Calculated properties

Calculations on Ca3MnAl2Si3 in P63/mmc with PBE yield a formation energy from the elements of -0.30 eV/atom. With r²SCAN, we obtain for orthorhombic tantalum tungsten molybdenum nitride (TaW2MoN4) in Amm2 a formation energy from the elements of -0.55 eV/atom.